Simulation summary

With HSE12s, we obtain for the (010) surface plane of Bi4S5Se in C2/m, #12 (slab thickness = 4.0 Å) a computed direct gap Eg,dir of 2.051 eV. With GW (G0W0 from PBEsol), we obtain for the (100) surface of K2HgGeSe4 in I-42m (7.9 Å film) a computed direct gap Eg,dir of 3.893 eV. Calculations on the (001) surface plane of In2HfO5 in Cmcm, #63 (slab thickness = 10.7 Å) with HISS+SOC yield a computed direct gap Eg,dir of 4.431 eV. With PBEsol, we obtain for the (010) surface of Ag2SnSe3 in Cmc21 (11.0 Å film) a computed direct gap Eg,dir of 0.473 eV. With LAK, we obtain for the (001) surface plane of PbPo (lead polonide) in Fm-3m, #225 (slab thickness = 9.9 Å) a computed direct gap Eg,dir of 0.612 eV. Calculations on HgZnS2 in Pna21 with HISS yield a computed direct gap Eg,dir of 2.160 eV. Calculations on the (010) surface plane of Be2ZnTe3 in Cc, #9 (slab thickness = 6.1 Å) with HISS+SOC yield a computed direct gap Eg,dir of 2.583 eV. With HSE03, we obtain for the (010) surface plane of Sc2Se3 (scandium(III) selenide) in P2_1/m, #11 (slab thickness = 5.7 Å) a computed direct gap Eg,dir of 1.872 eV. As measured, bulk Sc2Se3 (Fddd) has a band gap of 2.13 eV. With HSE06, we obtain for the (100) surface plane of Ba4BiI5 in Immm, #71 (slab thickness = 10.3 Å) a computed direct gap Eg,dir of 1.448 eV. Calculations on the (001) surface plane of monoclinic germanium dioxide (slab thickness = 7.0 Å) with LDA yield a computed direct gap Eg,dir of 2.288 eV. In experiments on bulk GeO2 (rutile, P42/mnm), the optical gap is 5.35 eV (direct-allowed transition). Calculations on the (100) surface plane of SrTiO3 (strontium titanate) in P2_1/m, #11 (slab thickness = 10.8 Å) with HSE06 yield a computed direct gap Eg,dir of 5.049 eV. Experiment gives bulk SrTiO3 (Pm-3m) a smallest direct gap of 3.74 eV (photoelectrolysis quantum efficiency). Calculations on the (110) surface of half-Heusler TiIrAs in F-43m (4.2 Å film) with HISS+SOC yield a computed direct gap Eg,dir of 0.697 eV.